Calculated properties

With DFT-r2SCAN, we obtain for Mn at a Si site of the [001] Σ5 (210) symmetric tilt grain boundary in C1 (CaF2-type) NiSi$_{2}$ (substituting for Si 2.0 Å from the boundary plane, one solute atom per 1.30 nm²) (remark: not checked against measurements) an energy of the segregated solute minus that of the solute on a substitutional site in bulk NiSi$_{2}$ of 0.16 eV.

Calculations on the Sb_Si substitutional defect at the coincidence interface formed by the Si-terminated (111) surfaces of NiSi$_{2}$ and zinc-blende SiC (substituting on the most compressed Si site, one solute atom per 1.13 nm², matched at 9:13 surface cells, rotated by 13.9°, SiC strained by 2.9% and 2.9%) with DFT-r2SCAN (remark: not checked against measurements; an idealized interface, with no sites tried inside the SiC) yield an energy of the segregated solute minus that of the solute on a substitutional site in bulk NiSi$_{2}$ of 0.47 eV.

Calculations on Ni_Si at the coincidence-site-lattice interface between Si-terminated NiSi$_{2}$(111) and N-terminated TiN(111) (one antisite atom per 0.88 nm², matched at 7:12 surface cells, rotated by 10.9°, TiN strained by -2.8% and -2.8%) with RPBE (remark: not checked against measurements; an idealized interface, with no sites tried inside the TiN) yield an E$_{seg}$ at the most stable segregation site, relative to a substitutional site in bulk NiSi$_{2}$ (negative if bound) of 0.34 eV.